Calculated properties

polar orthorhombic HfO2 in Pca2_1, No. 29, Sr_Hf–Si_Hf center, defect charge -2, C1 point symmetry by PBEsol at r2SCAN's lattice -> average Si–O bond length over 4 bonds to the defect Si 1.695 Å
hexagonal La2O3, V_O–Si_La center, q = +2, 6-fold coordinated O site, C1 symmetry (nearly Cs) by HSE06 at r2SCAN's lattice -> average Si–O bond length over 4 bonds to the defect Si 1.655 Å
monoclinic ZrO2 in P21/c, Si on Zr's site next to Si on Zr's site, charge +1, C1 symmetry by RPBE at r2SCAN's lattice -> mean Si–O distance (4 O neighbours) at the defect Si with the shorter distance to its nearest O, 72-site cell, 1 k-point 1.663 Å, average distance of 3 O neighbors from the defect's Si having the longer nearest-O distance, 72-site supercell with one k-point 1.801 Å
bixbyite In2O3 in Ia-3, Mo on In's site next to Si on In's site, charge +2, C1 symmetry by HSE06 at r2SCAN's lattice -> average Si–O bond length over 4 bonds to the defect Si 1.691 Å